TiRuO4 (I41md, #109) by r²SCAN → net spin moment 0.0 μB/atom
Li6Ta4Mn5H30 (I-4, #82) by r²SCAN → mass per unit volume 6.03 g/cm^3, ΔE vs. competing phases -22 meV per atom, energy of cohesion 3.06 eV atom⁻¹, N(E_F) 0.10 per eV per atom
Co2F7 (C2/c, #15) by r²SCAN+U → cell volume per atom 12 A^3/atom
Ca2CuZnSn2 (P3m1, #156) by r²SCAN → heat of formation -0.5 eV atom⁻¹
Tc2OBr2Cl4 (C2/m, #12) by the RPA on the spins' coupling (on r²SCAN+U's orbitals) → E_AFM − E_FM (RPA) -351 meV per magnetic atom
FeIn2SiSe6 (C2, #5) by r²SCAN+rVV10 → cell volume per atom 26 A^3/atom
Ti2AsF (I4/mmm, #139) by r²SCAN+rVV10 → net spin moment 0.0 μB/atom
HfNbMn3Zn(11-22) surface (P63mc, #186) by r²SCAN → surface energy σ 2.1 J m-2